Calculated properties

r²SCAN gives Al2Mo3O12 (R-3) a mass per unit volume of 3.30 g cm⁻³, an E_compound − E_competing phases of -27 meV/atom and an energy of cohesion of 5.88 eV per atom.

r2SCAN+rVV10 gives As2SSc3 (Immm, No. 71) a mass per unit volume of 4.52 g cm⁻³, an E_compound − E_competing phases of -5 meV/atom, an energy of cohesion of 5.46 eV per atom and a Fermi-level density of states of 0.28 per eV per atom.

r2SCAN+U gives O6Pd2Ti (P4_2/mnm, No. 136) a mass per unit volume of 6.22 g cm⁻³ and an E_compound − E_competing phases of 26 meV/atom.

r²SCAN gives N18Sc8Ti9Zn (C2/m, No. 12) a mass per unit volume of 4.98 g cm⁻³, an E_compound − E_competing phases of 36 meV/atom, an energy of cohesion of 6.43 eV per atom and a Fermi-level density of states of 0.29 per eV per atom.